[HSE06 hybrid DFT] ZrSnSSe3, sheet, -1% uniaxial strain in its plane, at right angles to a shortest lattice vector: calculated band gap = 0.6 eV